Task: estimate the DFT-HSE06 result for Y replacing Al (YAl) in ScAlIn2O6 (#146) (1 of 4 replaced).
Answer: calculated largest eigenvalue gap in the neighborhood of the Fermi level 4.251 eV and calculated electronic gap between occupied and empty levels 4.251 eV